First-principles data

At the r²SCAN level, triclinic Ba3SrSb2O9 in P-1 shows a mass density of 5.99 g cm⁻³, an energy relative to competing phases of -42 meV/atom and an E_coh of 5.11 eV per atom.
According to r²SCAN, cubic Fe31P in Fm-3m has a cell volume per atom of 11.6 Å3/atom.
At the r²SCAN level, a neutral V_S center in hexagonal NaNbS2 in P63/mmc (S-rich) shows an energy of formation of 4.16 eV.
At the r2SCAN+rVV10 level, rhombohedral Y2Rh3Al in R-3m shows a mass density of 8.09 g cm⁻³, an energy relative to competing phases of 24 meV/atom, an E_coh of 5.92 eV per atom and a DOS at the Fermi level of 0.41 per eV per atom.
According to r2SCAN+rVV10, with faces that a learned potential relaxed and DFT didn't, rhombohedral TlSbTe2 in R-3m (face: (0 0 1)) has an energy of formation of a 5 nm nanocrystal based on surface slabs optimised with an ML potential instead of DFT of -0.150 eV per atom.
At the r²SCAN level, monoclinic Ba7Fe7F34 in C2/m shows a mass density of 4.57 g cm⁻³, an energy relative to competing phases of -1 meV/atom and an E_coh of 4.94 eV per atom.
At the r2SCAN+rVV10 level, the (0001) surface of Y2CH2 in P-3m1 shows a vacuum work function of 3.75 eV.
According to r²SCAN, orthorhombic Cu4In in Imma has an incompressibility of 131 GPa.
At the r²SCAN level, cubic Cd8Te7S in F-43m shows a cell volume per atom of 33.9 Å3/atom.
At the HSE06 with spin-orbit coupling where it matters, over all directions level, Mg2CdO3 in Cmc21 shows a CBM effective mass of 0.35 m_e.
According to r²SCAN, orthorhombic K2PdSe2 in Immm has a cell volume per atom of 27.1 Å3/atom.
According to r²SCAN, orthorhombic Hf3Cr2Ga6 in Pmmn has a mean energy for a set of vacant lattice sites of 1.07 eV.